Computed values

4H-SiC (P63mc), Cl on C's site, 4H polytype, hexagonal (h) C site, neutral, 1 unpaired electron, 1e20 defects/cm³, averaged over directions | PBEsol (partly with r2SCAN force constants) + T-matrix and Boltzmann transport (remark: the same calculation in r2SCAN missed its lab check; leaves out scattering by the defect's spin or reorientation; from a small supercell, whose images affect the defect strongly) | reduction in lattice thermal conductivity at room temperature 55 % | defect contribution to the thermal resistivity at room temperature 2.9 m K/kW
ZnInGaO4 (R3m), interstitial B, ordered model, charge +3, no free-carrier scattering, 1e20 defects/cm³, averaged over directions | HSE06 (partly with r2SCAN force constants) + T-matrix and Boltzmann transport (remark: the same calculation in r2SCAN missed its lab check on dopants that give free carriers; the defect's scattering is probably a little low; the real, disordered material conducts heat much less well; probably a little high, from the phonon mesh) | reduction in lattice thermal conductivity at room temperature 42 % | defect contribution to the thermal resistivity at room temperature 29 m K/kW
baddeleyite (zirconium oxide), Sb-for-Zr substitution, defects of charge +1 at 1×10²⁰ cm⁻³, no scattering by free electrons or holes, mean over crystal directions | HSE06 (partly with r2SCAN force constants) + T-matrix and Boltzmann transport (remark: the same calculation in r2SCAN missed its lab check on dopants that give free carriers; the defect's scattering is probably a little low; the host's anharmonic force constants fit less well than usual) | reduction in lattice thermal conductivity at room temperature 12 % | defect contribution to the thermal resistivity at room temperature 13 m K/kW
zinc(II) selenide (ZnSe), P-for-Zn substitution, +1 charge state, 1 × 10²⁰ defects per cm³, excluding phonon scattering by free carriers | PBEsol (partly with r2SCAN force constants) + T-matrix and Boltzmann transport (remark: the same calculation in r2SCAN missed its lab check on dopants that give free carriers; the defect's scattering is probably a little low; from a small supercell, whose images affect the defect strongly) | reduction in lattice thermal conductivity at room temperature 52 % | defect contribution to the thermal resistivity at room temperature 60 m K/kW
beta-trisilicon tetranitride (P6$_3$/m, no. 176), C interstitial defect, defects of charge -2 at 1×10²⁰ cm⁻³, no scattering by free electrons or holes, mean over crystal directions | HSE06 (partly with r2SCAN force constants) + T-matrix and Boltzmann transport (remark: the same calculation in r2SCAN missed its lab check on dopants that give free carriers; the defect's scattering is probably a little low; this method makes the pure crystal's conductivity far too high; a defect's relative effect may be much too large) | reduction in lattice thermal conductivity at room temperature 58 %
beta-gallia (C2/m, no. 12), Br-for-O substitution, O site (CN = 3, two octahedral Ga neighbors), defect charge +1, defect density 1e20 cm^-3, carrier scattering of phonons excluded, mean over crystal directions | HSE06 (partly with r2SCAN force constants) + T-matrix and Boltzmann transport (remark: the same calculation in r2SCAN missed its lab check on dopants that give free carriers; the defect's scattering is probably a little low; probably a little high, from the phonon mesh) | reduction in lattice thermal conductivity at room temperature 17 % | defect contribution to the thermal resistivity at room temperature 12 m K/kW
bixbyite indium sesquioxide (Ia$\bar{3}$, no. 206), B-for-In substitution, C2-symmetric In site, q = +3, 1 unpaired electron(s), off-centre B, no free-carrier scattering, 1×10²⁰ cm⁻³ | PBEsol (partly with r2SCAN force constants) + T-matrix and Boltzmann transport (remark: the same calculation in r2SCAN missed its lab check on dopants that give free carriers; the defect's scattering is probably a little low; leaves out scattering by the defect's spin or reorientation; rough, as an atom is too loosely held to be harmonic) | reduction in lattice thermal conductivity at room temperature 33 % | defect contribution to the thermal resistivity at room temperature 38 m K/kW
zinc-blende GeSi (F$\bar{4}$3m, no. 216), Co-for-Si substitution, ordered model, charge q = 0, spin moment 1 μ$_B$ per defect, n$_{def}$ = 1×10²⁰ cm⁻³ | HSE06 (partly with r2SCAN force constants) + T-matrix and Boltzmann transport (remark: the same calculation in r2SCAN missed its lab check; leaves out scattering by the defect's spin or reorientation; rough, as its electronic state depends on the k-points; the real, disordered material conducts heat much less well) | reduction in lattice thermal conductivity at room temperature 77 % | defect contribution to the thermal resistivity at room temperature 25 m K/kW
germanium (Ge), I on a lattice site, +1 charge state, 1 × 10²⁰ defects per cm³, excluding phonon scattering by free carriers | HSE06 (partly with r2SCAN force constants) + T-matrix and Boltzmann transport (remark: the same calculation in r2SCAN missed its lab check on dopants that give free carriers; rough, as its electronic state depends on the k-points; the force constants are rough) | reduction in lattice thermal conductivity at room temperature 57 % | defect contribution to the thermal resistivity at room temperature 20 m K/kW
indium(III) phosphide (InP), K-for-In substitution, q = -2, K relaxed off-site, no electron–phonon scattering, defect density 1e20 cm⁻³ | r2SCAN + T-matrix and Boltzmann transport (remark: this method missed its lab check on dopants that give free carriers; the defect's scattering is probably a little low) | reduction in lattice thermal conductivity at room temperature 75 % | defect contribution to the thermal resistivity at room temperature 47 m K/kW
aluminium antimonide (AlSb), N-for-Sb substitution, 1 × 10²⁰ cm⁻³ defects in the -1 charge state, 1 unpaired electron each, excluding scattering by free carriers | PBEsol (partly with r2SCAN force constants) + T-matrix and Boltzmann transport (remark: the same calculation in r2SCAN missed its lab check on dopants that give free carriers; the defect's scattering is probably a little low; leaves out scattering by the defect's spin or reorientation) | reduction in lattice thermal conductivity at room temperature 54 % | defect contribution to the thermal resistivity at room temperature 28 m K/kW
aluminium nitride (AlN), Pd-for-Al substitution, defects of charge -3 at 1×10²⁰ cm⁻³, no scattering by free electrons or holes, mean over crystal directions | HSE06 (partly with r2SCAN force constants) + T-matrix and Boltzmann transport (remark: the same calculation in r2SCAN missed its lab check on dopants that give free carriers; the defect's scattering is probably a little low; from a small supercell, whose images affect the defect strongly; rough, as an atom is too loosely held to be harmonic) | reduction in lattice thermal conductivity at room temperature 71 % | defect contribution to the thermal resistivity at room temperature 7.2 m K/kW
α-aluminium oxide (R$\bar{3}$c, no. 167), Mn interstitial defect, 1 × 10^20 defects per cm^3, each with charge +3 and 2 unpaired electrons, no scattering by free carriers, mean over crystal directions | HSE06 (partly with r2SCAN force constants) + T-matrix and Boltzmann transport (remark: the same calculation in r2SCAN missed its lab check on dopants that give free carriers; the defect's scattering is probably a little low; leaves out scattering by the defect's spin or reorientation) | reduction in lattice thermal conductivity at room temperature 27 % | defect contribution to the thermal resistivity at room temperature 10 m K/kW
indium(III) arsenide (InAs), Cd-for-In substitution, -1 charge state, 1 × 10²⁰ defects per cm³, excluding phonon scattering by free carriers | r2SCAN + T-matrix and Boltzmann transport (remark: this method missed its lab check on dopants that give free carriers; the defect's scattering is probably a little low; the host's gap nearly or wholly closes in this functional) | reduction in lattice thermal conductivity at room temperature 18 % | defect contribution to the thermal resistivity at room temperature 9.1 m K/kW